When the reaction Ge-O-H* + ZrCl4 → Ge-O-ZrCl3* + HCl (next cycle's ligand exchange; following O-H* + GeCl4 → O-GeCl3* + HCl and then O-GeCl3* + H2O → O-GeCl2(OH)* + HCl and then O-GeCl2(OH)* + H2O → O-GeCl(OH)2* + HCl and then O-GeCl(OH)2* + H2O → O-Ge(OH)3* + HCl; the grafted Ge is bonded to one O of the surface) on α-cristobalite SiO2(101) with 4.9 single silanols per nm² (1.63 nm² cell) is calculated with r2SCAN+rVV10, the E_HOMO − E_vac of the slab after the reaction step with any gaseous product removed is -7.83 eV, the position of the reacted slab's lowest empty electronic state relative to E_vac after release of any product gas is -2.97 eV and the post-step minus pre-step surface dipole moment per cell (outward positive, any released gas excluded) is -0.36 e Å.